Calculated properties

## vacant Si site near the SiO2/4H-SiC interface, SiO2 on both polar faces, 4H-SiC(000-1)/SiO2, C face, interface 2, 6.4 Å inside the SiC, site coordination 4 C
HSE06 results
remark: one site in one model
net spin moment (charge state -1): 3 μB
shortest distance across the vacancy, C-C (charge state -1): 3.31 Å
largest Hirshfeld spin of one atom, on C (charge state -1): 0.49 μB